Simulation summary

When the (010) surface of Pd5Au (C2/m) (16.6 Å film) is calculated with DFT-PBEsol, the calculated energy gap is 0.00 eV.